compound	space group	system	theory	remark	result
amorphous Si3N4 with 4.3 NH2 and 4.3 NH per nm²	-	reaction [C2H3O2]* + Hf(MeCp)2Me2 → Me* + [C2H3O2]Hf(MeCp)2Me (Hf(MeCp)2Me2 = dimethylbis(methylcyclopentadienyl)hafnium) at a full inhibitor layer of acetic acid (bound by AcOH + NH2* → C2H3O2* + NH3; 4.3 per nm²), less one molecule per cell,, 1.16 nm² cell, gas at 10 Pa	transition-state theory on r2SCAN+rVV10	not checked against measurements; crowded by its periodic images; from a constrained structure, not a true saddle; its edge-sharing tetrahedra may be unusually reactive; one patch of a glass that a learned potential made; the slab has a lower form; with estimated vibrations	Arrhenius activation energy of the reaction from the adsorbed state at 250 °C 1.76 eV; log10 of the prefactor of the reaction from the adsorbed state in s⁻¹ at 250 °C 12.0; log10[k(250 °C)/s⁻¹] for the adsorbed precursor state reacting -4.9
Hf2Ge	I4/mcm	r2SCAN structure	DFT (PBEsol)	-	v_F (Fermi-surface average) 5.25 ×10⁵ m/s
isolated Mn⁰–Xe⁰ atom pair	-	collision treated classically, repulsive wall only, lowest state found, as a function of relative translational energy	scalar-relativistic MP2	not checked against measurements	σ_MT(E = 100 eV) 4.64 Å²; σ_MT(E = 300 eV) 2.86 Å²; σ_MT(E = 1000 eV) 1.51 Å²
CH3NH2 adsorbed on the Ru(0001) surface	-	-	rev-vdW-DF2	this method missed its lab check	adsorption energy E_ads (negative = bound) -1.38 eV; formation energy w.r.t. CH4(g) + NH3(g) + H2(g) -0.34 eV